Calculated properties

| Crystal | Symmetry | System | Functional | Remark | Result |
|---|---|---|---|---|---|
| monoclinic hafnia | P2_1/c, monoclinic | La_Hf–S_O complex, charge -1, on the O site with 3 Hf at 2.04 to 2.14 Å, atom: Hf with 6 O at 2.06 to 2.23 Å and 1 S at 2.42 Å, 2.4 Å from the defect | PBEsol ΔSCF on r²SCAN geometries | such values missed their lab check, which had only other elements; the frozen core may make Hf's shifts 10 to 20% too large | ΔBE(Hf 4f) vs. defect-free bulk -0.47 eV |
| m-HfO2(001) on a-SiO2 | - | Hf atom (bonded to 6 O at 2.02 to 2.64 Å and 1 Si at 2.69 Å; 1.9 Å from the defect's centre; 1.1 Å into the monoclinic HfO2 from the interface) at an O vacancy (charge -1; spin moment 1 μB; 0.6 Å into the amorphous SiO2 from the interface) in a stack | PBEsol ΔSCF on HSE06 geometries | atoms' shifts narrowly missed their lab check; one small model of the interface; the mean of any spin-split line; the frozen core made Hf's shifts 21% too large in test molecules | Hf 4f CLS vs. the same atom with the defect absent -1.56 eV |